Calculated properties

compound  space group  theory  remark  E_f [eV/atom]
Ge1 Hf2 Sb3  #115  DFT (r2SCAN)  -  -0.49
Hg2Zn3S5  R3m  vdW-DF3-opt1  -  -0.58
Al6MoWCo4  I4/mmm  DFT-PBEsol  -  -0.39
ZrSi5N8  R-3m  DFT (r2SCAN)  -  -0.97
As1 Hg1 P1  #160  RPA@r2SCAN  doubtful: it includes the strain energy of another functional's geometry  0.04
Ba2 O6 Rh1 V1  #225  rSCAN  doubtful: it includes the strain energy of another functional's geometry  -2.40
Fe3 Hf2 Pb3 Ru3 Ti1  #44  SevenNet-0 (machine-learned potential)  -  -0.08
Pt1 Rh3  #139  DFT-PBEsol  -  -0.02
C1 Ta2 Zn1  #160  DFT (r2SCAN)  -  -0.44
Al1 O4 W1  #65  DFT-PBEsol  -  -2.52
Ag1 Ga1 S4 Zn2  #121  DFT (LDA)  -  -0.74
Ge4 Hf3 Nb2 Ta2 Zr1  #5  DFT (r2SCAN)  -  -0.68
Ta4Al2CN  P-3m1  TPSS  -  -0.62
NaAlSnTe2Se2  C2  SCAN  -  -0.66
CrIrS  Cmcm  HSE06+D3(BJ)  -  -0.04
Sc4 Te3  #166  rVV10  -  -0.83